Within DFT (PBE), α-manganese telluride (remark: not the ground state) is found to have a magnetic moment per atom of 2.04 μ_B/atom.
Within DFT (LDA), trigonal Bi₂MnV (P3̄m1, trigonal) is found to have a magnetic moment per atom of 1.40 μ_B/atom.
The (001) surface plane of B20 manganese monosilicide (P2₁3, cubic) (4.5 Å film) was studied in DFT (PBEsol), where its magnetic moment per atom equals 1.11 μ_B/atom.
The (110) surface plane of L21 MnNi₂Sn (4.2 Å film) was studied in DFT (PBEsol), where its magnetic moment per atom equals 1.13 μ_B/atom.